Simulation summary

At the DFT (r2SCAN) level, MgB (R$\bar{3}$m) shows a surface energy of the lowest termination of the easiest face at the B-rich limit of 0.74 J/m² and a work function of the lowest termination of the easiest face at the B-rich limit of 3.95 eV.

At the DFT (r2SCAN) level, hP12-WB$_2$ shows a surface energy of the lowest termination of the easiest face at the B-rich limit of 2.42 J/m² and a work function of the lowest termination of the easiest face at the B-rich limit of 4.70 eV.

According to DFT (r2SCAN), beta-WB (Cmcm) has a surface energy of the lowest termination of the easiest face at the B-rich limit of 2.30 J/m² and a work function of the lowest termination of the easiest face at the B-rich limit of 4.78 eV.

According to DFT (r2SCAN), W$_4$B$_3$ (C2/m) has a surface energy of the lowest termination of the easiest face at the B-rich limit of 2.89 J/m² and a work function of the lowest termination of the easiest face at the B-rich limit of 4.67 eV.

At the DFT (r2SCAN) level, Pd$_2$B (Pnnm) shows a surface energy of the lowest termination of the easiest face at the B-rich limit of 1.45 J/m² and a work function of the lowest termination of the easiest face at the B-rich limit of 4.32 eV.

According to DFT (r2SCAN), Pt$_5$B$_2$ (C2/c) has a surface energy of the lowest termination of the easiest face at the B-rich limit of 1.39 J/m² and a work function of the lowest termination of the easiest face at the B-rich limit of 5.46 eV.